| formula | space group | method | mass density [g/cm^3] | mean NN distance [Å] | lattice constant a [Å] | b [Å] | c lattice constant [Å] | lattice angle β of the conventional cell [degrees] |
|---|---|---|---|---|---|---|---|---|
| Mg$_2$Cd$_2$Te$_3$S | Cm | r2SCAN | 4.532 | 2.645 | 14.80 | 4.493 | 7.710 | 100.4 |